First-principles data

LuIn2Te2S2 (Cm) by r²SCAN => mean distance d_avg of the 3 nearest atoms from the Lu site 2.672 angstrom